PET-MAD-S 1.6 (machine-learned potential) predicts that Sb$_{Sn}$ (site 1 of 4) in orthorhombic intermetallic Ba$_{2}$Ga$_{3}$Sn$_{5}$ [C222] (1 out of 15) has a substitutional energy of -0.18 eV.

DFT-PBEsol predicts that Al$_{As}$ in monoclinic La$_{4}$BiAs$_{2}$ (lanthanum bismuth arsenide) [P2$_{1}$/m] (1 out of 8) has a substitutional energy of 3.36 eV.

DFT (r2SCAN) gives Sb$_{Te}$ in hexagonal RbAuTe (rubidium gold telluride) [P6$_{3}$/mmc] (1 out of 8) a substitutional energy of 0.88 eV.

SevenNet-0 (machine-learned potential) gives As substituting for P in CoPSe [Pca21] (1 in 8) a substitutional energy of 0.47 eV.

DFT-PBEsol predicts that In$_{Zn}$ in monoclinic SrZnOTe [P2$_{1}$] (1 out of 8) has a substitutional energy of 1.22 eV.

PET-OMat-S (machine-learned potential) gives In$_{Cd}$ in tetragonal ordered Cd$_{0.5}$Hg$_{0.5}$S [I$\bar{4}$2d] (1 out of 8) a substitutional energy of -0.02 eV.

r²SCAN+SOC gives Cd$_{Al}$ (site 1 of 2) in tetragonal intermetallic CuAl$_{3}$ [I4/mmm] (1 out of 24) a substitutional energy of 0.59 eV.

vdW-DF3-opt2 gives Sn substituting for Bi in Ba2ZnBi2 [C2/c] (1 in 12) (remark: doubtful: it includes the strain energy of another functional's geometry) a substitutional energy of 0.73 eV.

DFT (r2SCAN) predicts that Na$_{Nb}$ in tetragonal Nb$_{4}$N$_{5}$ (niobium nitride) [I4/m] (1 out of 16) has a substitutional energy of 2.34 eV.

DFT (r2SCAN) predicts that Au$_{Zn}$ in orthorhombic zinc germanium nitride [Pna2$_{1}$] (1 out of 8) has a substitutional energy of 4.43 eV.

hybrid DFT (HSE06) predicts that Al$_{Ge}$ (next to 1 Ge, 2 Ir and 1 Rh) in orthorhombic Ca$_{2}$IrRhGe$_{4}$ (calcium iridium rhodium germanide) [Amm2] (1 out of 16) (remark: doubtful: it includes the strain energy of another functional's geometry) has a substitutional energy of -0.51 eV.

PET-MAD-S 1.6+D3(BJ) (machine-learned potential) predicts that S$_{Se}$ in orthorhombic ordered CaSe$_{0.25}$Te$_{0.75}$ [Cmmm] (1 out of 4) has a substitutional energy of -0.19 eV.